Simulation summary

With optB88-vdW//rev-vdW-DF2, we obtain for the dissociation of Si2Cl6* into SiCl2SiCl3* and Cl* on the Si-terminated (112) surface of tetragonal MoSi2 precovered with 6.5 Cl atoms/nm² (in-plane cell area 1.24 nm²) (remark: the same calculation in rev-vdW-DF2 missed its lab check on clean surfaces' barriers; the surface itself rearranges; the saddle has no imaginary mode on a rigid slab; the layer rearranges into a higher form than its reference, and a lower one may exist; may include a further rebuilding of the surface; the barrier may be too low, as DFT didn't follow the whole path) a forward barrier Ea,fwd, referenced to the adsorbed reactant of 1.84 eV.

Calculations on Nb_Al in AlNi (Pm-3m) (chemical potentials bounded by the elemental phases or spontaneous vacancy formation, competing compounds not considered) with r2SCAN (remark: not checked against measurements) yield a heat of solution of bulk niobium at the Ni-rich limit of 0.25 eV and a heat of solution of bulk niobium at the Al-rich limit of 1.31 eV.

With r2SCAN+rVV10, we obtain for the etch step *GaF2 + HF(g) → *GaF2-F + H (on 1 N) (HF splitting its H-F bond) on GaN(0001) with 0.75 ML F (relative to top-layer Ga) (surface area of 1.05 nm² per cell) (remark: the polar slab has an unscreened field) an atomic charge of the reacting N atom at the transition state from Bader analysis of -1.65 e, an atomic charge of the reacting Ga atom at the transition state from Bader analysis of 1.85 e, an atomic charge of the reacting F atom at the transition state from Bader analysis of -0.70 e and an atomic charge of the reacting H atom at the transition state from Bader analysis of 0.61 e.

With harmonic transition-state theory on optB88-vdW//rev-vdW-DF2, we obtain for the surface reaction HCOOH* → HCO* + OH* on the (111) facet of Rh precovered with 1.9 acac nm⁻² (1.57 nm² cell, acac: acetylacetonate) (remark: the same calculation in rev-vdW-DF2 missed its lab check on clean surfaces' barriers) a log10 of the forward rate constant in s⁻¹ at 200 °C of 8.5, a log10 of the forward rate constant in s⁻¹ at 300 °C of 9.1, a log10 of the forward rate constant in s⁻¹ at 400 °C of 9.6 and a log10 kb (s⁻¹ per site, unit coverages) at 300 °C of 9.1.

Calculations on an O atom (bonded to 3 Ga at 1.87 to 1.93 Å) (the highest in coupling of 3 such) in glassy Ga2O3 (melt-quench model no. 8, without defects) with r2SCAN with semicore states (remark: such values missed their lab check; a learned potential made the glass) yield a C_Q(¹⁷O) of 5.88 MHz.

Calculations on Nb on Ni's site in amorphous Ni50Ta50 (mean over sites) with RPBE on r2SCAN geometries (remark: not checked against measurements; a learned potential made the glass; some hops end in hardly any well; only 1 site gave a value; sites were chosen for an easy hop of the host's atom) yield a jump barrier into an adjacent nickel vacancy of 2.55 eV.

Calculations on an O atom (bonded to 2 Ga and 1 Zn; 3.75 Å from the defect) at an O vacancy holding one H (charge +1; as H on metal; the missing O was bonded to 1 In, 1 Ga and 2 Zn; nearest metals Ga at 1.9 Å, Zn at 2.3 Å, In at 2.5 Å, Zn at 2.6 Å and Ga at 3.2 Å) in amorphous indium gallium zinc oxide with an atomic ratio of In:Ga:Zn = 3:2:1 with r2SCAN (remark: not checked against measurements; a learned potential made the glass; includes a lasting rearrangement of the glass; without the cell's charged background, about 0.2 eV higher per unit of positive charge; with the core hole its sign may differ) yield an initial-state ΔBE(O 1s) vs. the O mean in the defect-free film of 0.04 eV and an O 1s binding energy shift in the initial-state approximation, relative to the same atom without the defect of -0.02 eV.

With r2SCAN-D4//ωB97X-D3(BJ), we obtain for the gas-phase ion-pair formation e⁻ + CoEt(CO)4 → CoEt(CO)3⁻ (rearranged) + CO⁺ + e⁻ (remark: not checked against measurements; the double hybrid and the other functionals disagree) a thermochemical reaction threshold ΔE(0 K) of 13.49 eV.

With r2SCAN, we obtain for a Hf_Al-H_i pair in alpha-Al2O3 (q = -2) (remark: the vacancy's electrons may be shared out unevenly) a Bader charge of one O atom 2.8 Å from the defect center of -1.58 e, a Bader charge of one Al atom 2.8 Å from the defect center of 2.51 e, an avg. Bader charge (2 O sites, 3.0 Å from defect center) of -1.67 e, a Bader charge of one O atom 3.1 Å from the defect center of -1.69 e, a Bader charge of one Al atom 3.2 Å from the defect center of 2.51 e and a Bader charge of one O atom 3.5 Å from the defect center of -1.62 e.

With DD-r2SCAN, we obtain for a Sr_Hf-W_Hf pair in ordered Hf0.5Zr0.5O2 (Pc) (chemically ordered alloy, most stable configuration at every charge state) (remark: not checked against measurements) a transition level ε(0/1-) measured from the VBM of 3.72 eV, a pressure derivative of the (0/-1) level position above the valence-band maximum of 8 meV/GPa and a shift per unit pressure of the (0/-1) trap depth measured from the conduction band edge, EC − ET of 6 meV/GPa.

Calculations on Mn_Al at the As core of the 90° Shockley partial dislocation in AlAs (F-43m) (Burgers vector 1/6⟨112⟩, line along ⟨110⟩, glide plane (111), core structure: glide set, with the double-period reconstruction, one defect per 16.1 Å of line) with r2SCAN (remark: this method missed its lab check in Si; includes the potential of a charged line, which depends on the cell) yield a binding energy to the dislocation (positive = attractive) at a Fermi level 0.78 eV above the VBM of 0.81 eV and a binding energy to the dislocation (positive = attractive) at a Fermi level 1.18 eV above the VBM of 0.81 eV.

Calculations on the gas-phase ion-pair formation e⁻ + CoCl2(SMe2) → CoCl2⁻ + Me2S⁺ + e⁻ with CCSD(T)//ωB97X-D3(BJ) (remark: not checked against measurements) yield a thermochemical reaction threshold ΔE(0 K) of 7.17 eV.

Calculations on GaSb:Ge (F-43m, N_Ge = 5.5×10²⁰ cm⁻³, 3.12% of Ga sites) (periodic doping, neutral charge state, lattice vectors held at pristine r2SCAN+rVV10 values, SOC off) with r2SCAN (remark: the same calculation in HSE06 missed its lab check) yield a theoretical change in Eg with doping (host-like valence edge to host-like conduction edge) of -0.062 eV.

With HSE06, we obtain for interstitial Mn in α-Si3N4 (P31c) a dNN(Mn–N) at q = -2 of 2.22 Å and a dNN(Mn–Si) at q = -3 of 2.17 Å.

With r2SCAN+rVV10//rev-vdW-DF2, we obtain for the reaction SiH3N(CH3)2* → N(CH3)2* + SiH3* on Si-terminated Mo3Si(110) precovered with 16.3 O per nm² (1.35 nm² cell) (remark: the same calculation in rev-vdW-DF2 missed its lab check on clean surfaces' barriers; the barrier may be too high, as the path starts above the reactants' lowest state; the surface itself rearranges; counts from the reactant's rearranged layer; the top may be too high, as its layer is in a higher form than the reactant's; the search may have missed a lower arrangement of the layer; may include a further rebuilding of the surface; it binds differently on the clean surface) a change in transition-state energy from the clean surface, with both energies relative to the gas of 0.87 eV.

With r2SCAN, we obtain for a Mg_Ga-V_As pair in zinc blende AsGa (ground-state structure at each charge state q) (remark: the spin is unsure) a lowest eigenvalue of the elastic dipole tensor in charge state -2, with the Fermi level at the VBM (positive for lattice expansion) of -14.7 eV, a middle eigenvalue of the elastic dipole tensor, charge state -2, EF at the valence band maximum (positive for lattice expansion) of -12.2 eV and a largest principal value of the elastic dipole tensor in charge state -2 with the Fermi level at the VBM (positive for lattice expansion) of -0.1 eV.